DFT results

* clean W(110), reaction N2H4 → NH2* + NH2* (dissociative adsorption), in-plane supercell area 1.13 nm²: transition-state theory on RPBE//r2SCAN+rVV10 (remark: r2SCAN+rVV10 missed its lab check on barriers) log10[k(100 °C)/s⁻¹], starting from the adsorbed state 11.1, log10[k(200 °C)/s⁻¹], starting from the adsorbed state 11.6, log10[k(300 °C)/s⁻¹], starting from the adsorbed state 11.9, log10[k(400 °C)/s⁻¹], starting from the adsorbed state 12.2
* clean silicon (001) 2×1 surface with one germanium atom just beneath the site, reaction Si2H6(g) → Si2H5* + H* (dissociative adsorption) at the two atoms of one dimer (bare Si and bare Si), in-plane supercell area 2.36 nm²: transition-state theory on HSE06-D3(BJ)//r2SCAN+rVV10 (remark: r2SCAN+rVV10 missed its lab check on barriers) log10[k(1000 °C)/s⁻¹], starting from the adsorbed state 10.7
* Si(111) surface covered with adsorbed hydrogen, reaction GaCl3(g) + H* → GaCl2* + HCl(g) (exchange with a surface group; the two bonds swap partners) at a surface Si atom, in-plane supercell area 1.15 nm²: transition-state theory on HSE06-D3(BJ)//r2SCAN+rVV10 (remark: not checked against measurements) log10[k(800 °C)/s⁻¹], starting from the adsorbed state 6.9, log10[k(1000 °C)/s⁻¹], starting from the adsorbed state 7.9
* OH-terminated α-cristobalite SiO2(101), 4.9 single SiOH/nm², reaction O-Hf(NEtMe)3* + N2H4 → O-Hf(NEtMe)2(NHNH2)* + HNEtMe (co-reactant's ligand exchange; following O-H* + Hf(NEtMe)4 → O-Hf(NEtMe)3* + HNEtMe; the grafted Hf is bonded to one O and one OH of the surface), in-plane supercell area 1.63 nm²: transition-state theory on rev-vdW-DF2//r2SCAN+rVV10 (remark: r2SCAN+rVV10 missed its lab check on barriers; a barrierless path may exist; a higher saddle may lie on the way; a lower path may exist) log10[k(400 °C)/s⁻¹], starting from the adsorbed state 4.2
* Mo(110) with a terrace Cl density of 5.4 per nm², etch step *MoO2 + *Cl → MoO2Cl(g) (the Mo is an adatom, and takes Cl from the terrace), 1.12 nm² slab cell: transition-state theory on rev-vdW-DF2//r2SCAN+rVV10 (remark: not checked against measurements; a lower path may exist; the products lie above the transition state) log10(k/s⁻¹) from the start of the reaction path at 25 °C 10.3, log10(k/s⁻¹) from the start of the reaction path at 250 °C 11.3, log10(k/s⁻¹) from the start of the reaction path at 600 °C 11.9
* NiAl(110) with 1.1 Cl per nm² on its terrace, etch step *AlCl2 + *Cl → AlCl3(g) (the Al is an adatom, and takes Cl from the terrace), 0.92 nm² cell: transition-state theory on r2SCAN+rVV10 (remark: not checked against measurements; a higher saddle may lie on the way; the products lie above the transition state) log10 of the rate constant for crossing the barrier (in s⁻¹) at 25 °C 8.4, log10 of the rate constant for crossing the barrier (in s⁻¹) at 250 °C 10.2, log10 of the rate constant for crossing the barrier (in s⁻¹) at 600 °C 11.2
* otherwise clean Ge(001)-2×1, strained by −3.0% in its plane, reaction H* + H* → H2(g) (recombinative desorption) at neighbouring atoms of two dimers in one row (Ge-H and Ge-H), 2.41 nm² cell: transition-state theory on HSE06-D3(BJ)//r2SCAN+rVV10 (remark: r2SCAN+rVV10 missed its lab check on barriers; a state with two lone dangling bonds may have a lower, spin-polarized form; its electronic state is in doubt) log10 of the rate constant in s⁻¹ at 300 °C -2.9, log10 of the rate constant in s⁻¹ at 400 °C -0.4, log10 of the rate constant in s⁻¹ at 500 °C 1.5
* hydroxylated α-Al2O3(0001), with 15.3 bridging OH per nm², reaction O-H* + AlH3(NEtMe2) → O-AlH2(NEtMe2)* + H2 (first ligand exchange), 1.37 nm² cell: transition-state theory on r2SCAN+rVV10 (remark: this method missed its lab check on barriers) log10[k(100 °C)/s⁻¹], starting from the adsorbed state 5.0, log10[k(200 °C)/s⁻¹], starting from the adsorbed state 6.6, log10[k(300 °C)/s⁻¹], starting from the adsorbed state 7.7, log10[k(400 °C)/s⁻¹], starting from the adsorbed state 8.4
* β-Si3N4(0001) with 6.0 NH2 and 6.0 NH per nm², reaction N-H* + N-Hf(NH2)3* → (N)2Hf(NH2)2* + NH3 (condensation; following N-H* + HfCl4 → N-HfCl3* + HCl and then N-HfCl3* + NH3 → N-HfCl2(NH2)* + HCl and then N-HfCl2(NH2)* + NH3 → N-HfCl(NH2)2* + HCl and then N-HfCl(NH2)2* + NH3 → N-Hf(NH2)3* + HCl; the grafted Hf is bonded to one N and two NH2 of the surface), 1.50 nm² cell: transition-state theory on RPBE//r2SCAN+rVV10 (remark: not checked against measurements) log10 of the rate constant in s⁻¹ at 100 °C 10.6, log10 of the rate constant in s⁻¹ at 200 °C 11.1, log10 of the rate constant in s⁻¹ at 300 °C 11.4, log10 of the rate constant in s⁻¹ at 400 °C 11.6
* 4H-SiC(0001), with one OH on each top Si atom, etch step (*C)3Si(OH) + HF(g) + HF(g) → (*C)2SiF(OH) + *CH + HF(g) (HF breaking the Si-C back bond, with a second HF as the proton's relay), 0.98 nm² cell: transition-state theory on RPBE//r2SCAN+rVV10 (remark: r2SCAN+rVV10 missed its lab check on barriers; on the hexagonally stacked one of this polytype's two terraces) log base 10 of the per-second reaction rate constant of the adsorbed species at 25 °C -47.5, log base 10 of the per-second reaction rate constant of the adsorbed species at 250 °C -21.8, log base 10 of the per-second reaction rate constant of the adsorbed species at 600 °C -8.1
* fluorinated β-phase Ga2O3(010) with 11.6 F per square nanometre, ligand transfer F* + GaCl3 → Cl* + GaFCl2, which hands Cl to a top Ga atom (originally bonded to 3 F and 2 O), 1.37 nm² slab cell: transition-state theory on rev-vdW-DF2//r2SCAN+rVV10 (remark: r2SCAN+rVV10 missed its lab check on barriers; a higher saddle may lie on the way; a lower path may exist; the products lie above the transition state; the surface is metastable, as it has a lower form) log10 of the kinetic constant in s⁻¹ for the adsorbed molecule passing over the barrier at 150 °C 4.2, log10 of the kinetic constant in s⁻¹ for the adsorbed molecule passing over the barrier at 250 °C 5.9, log10 of the kinetic constant in s⁻¹ for the adsorbed molecule passing over the barrier at 350 °C 7.0
* Pt(111) with a terrace F density of 3.7 per nm², etch step *PtF2 + *F → PtF3(g) (the Pt is an adatom, and takes F from the terrace), 1.07 nm² slab cell: transition-state theory on rev-vdW-DF2//r2SCAN+rVV10 (remark: not checked against measurements; its electronic state is in doubt; the products lie above the transition state) log10 of the rate constant for crossing the barrier (in s⁻¹) at 25 °C 0.3, log10 of the rate constant for crossing the barrier (in s⁻¹) at 250 °C 5.6, log10 of the rate constant for crossing the barrier (in s⁻¹) at 600 °C 8.4